First-principles data

crystal & functional & remark & result \\
\hline
Al (100)/LaN (100) interface & r2SCAN+rVV10 & this method failed a lab check: work of separation & work of separation 1.53 J/m^2 \\
NaTlO$_2$ (10$\bar{1}$4)/TiO$_2$ (100) (P4$_2$/mnm) interface & r2SCAN+rVV10 & - & work of separation 0.638 J/m^2; shortest nearest-neighbor distance across the interface 1.78 Å; interface dipole barrier -1.76 eV \\